First-principles data

When the (110) surface of SrHf5 (P2/m) (5.6 Å film) is calculated with PBEsol, the electron work function is 2.7 eV.
When the (10-10) surface of Ti2CN (P-3m1) (5.2 Å film) is calculated with PBE, the electron work function is 3.0 eV.